{"compound": "monoclinic AgGaTe3Zn", "space_group": "Cm", "method": "r2SCAN with spin-orbit coupling", "spin splitting at the conduction edge in r2SCAN [meV]": 0.000, "linear coefficient of the conduction edge's spin splitting in r2SCAN [eV Å]": 0.36, "share of Rashba's pattern in the conduction edge's spins in r2SCAN [%]": 75, "share of the conduction edge's spins on one axis in r2SCAN [%]": 77, "overall share of the conduction edge's spins on one axis in r2SCAN [%]": 77, "valley splitting of the valence edge in r2SCAN [meV]": 0.000}
{"compound": "rhombohedral Ag3BiSe3", "space_group": "R3c", "method": "r2SCAN with spin-orbit coupling", "spin splitting at the conduction edge in r2SCAN [meV]": 400, "valley splitting of the valence edge in r2SCAN [meV]": 0.000}